First-principles data

| Compound | System | Theory | Remark | Infrared intensity (per cell, field normal to the surface) [km/mol] |
|---|---|---|---|---|
| hydroxylated (101) face of α-cristobalite SiO2 with 4.9 OH nm⁻² present as single silanols | band of the torsion of OH bonded to Si (one mode per cell) at the reacting site after the step Hf-O-H* + ZnEt2 → Hf-O-ZnEt* + C2H6 (earlier: HfCl4 binds at O-H and loses Cl as HCl, then H2O replaces the grafted group's Cl with OH, releasing HCl (three times)), A_cell = 1.6 nm² | PBEsol | not checked against measurements; another conformer than in r2SCAN+rVV10; the product may have lower forms | 0.0 |